We ran r2SCAN on BPH (space group P-3m1) and found that its E_f is -0.32 eV atom⁻¹.
When LiAl2PN4 (space group Pmn21) is calculated with r2SCAN, the E_f is -1.32 eV atom⁻¹.
When CsLuHf2O6 (space group P-31m) is calculated with r2SCAN, the E_f is -3.41 eV atom⁻¹.
When NaGeSiN3 (space group P21) is calculated with r2SCAN+rVV10, the E_f is -0.83 eV atom⁻¹.
When In2Se (space group R-3m) is calculated with r2SCAN+rVV10, the E_f is -0.35 eV atom⁻¹.
When PuNi3-type YIr3 is calculated with r2SCAN, the E_f is -0.65 eV atom⁻¹.
We ran vdW-DF-cx on strontium bromide iodide (space group P-3m1) and found that its E_f is -1.93 eV atom⁻¹.
We ran r2SCAN+rVV10 on CsGaTe2 (space group I-42d) and found that its E_f is -0.83 eV atom⁻¹.
When TmHfN2 (space group R-3m) is calculated with PBEsol, the E_f is -1.99 eV atom⁻¹.
When LaZnSbO (space group R-3m) is calculated with HSE06, the E_f is -1.80 eV atom⁻¹.
We ran HSE06 on ZnGeMoO6 (space group P42nm) and found that its E_f is -1.65 eV atom⁻¹.
We ran r2SCAN on Pt14IrMoS16 (space group Cm) and found that its E_f is -0.47 eV atom⁻¹.
We ran r2SCAN+rVV10 on orthorhombic lanthanum indate (space group Pnma) and found that its E_f is -2.77 eV atom⁻¹.
When CsTiS2 (space group Immm) is calculated with r2SCAN, the E_f is -1.61 eV atom⁻¹.
We ran r2SCANh on Ca6Cu6BiSbP4 (space group P-6) and found that its E_f is -0.88 eV atom⁻¹.
When AuAlF8 (space group C2/m) is calculated with r2SCAN+rVV10, the E_f is -2.12 eV atom⁻¹.
We ran r2SCAN+rVV10 on NbSbS2 (space group R-3m) and found that its E_f is -0.87 eV atom⁻¹.
When barium chromate (space group Pnma) is calculated with r2SCAN+U, the E_f is -2.51 eV atom⁻¹. In experiments on it, the formation enthalpy is -1446 kJ/mol (298 K).
When LiAgCdSiS4 (space group I-4) is calculated with r2SCAN+rVV10, the E_f is -0.85 eV atom⁻¹.
We ran r2SCAN on Sc3Pd20Ge6 (space group Fm-3m) and found that its E_f is -0.61 eV atom⁻¹.
We ran r2SCAN+rVV10 on NaGaAlF7 (space group Cmcm) (spin-restricted) and found that its E_f is -3.23 eV atom⁻¹.
When Cu3PSe3S (space group Cm) is calculated with HSEsol, the E_f is -0.31 eV atom⁻¹.
We ran r2SCAN on Na3Er4MgPd24O32 (space group Imm2) and found that its E_f is -1.29 eV atom⁻¹.
When Co2Ni3Te (space group P63/m) is calculated with r2SCAN, the E_f is -0.01 eV atom⁻¹.